DFT results

| crystal | symmetry | functional | mean atomic volume [Å3/atom] |
|---|---|---|---|
| ordered Hf3Zr0.5Ti0.5N | P4/mmm, no. 123 | r2SCAN+D3(BJ) | 17.7 |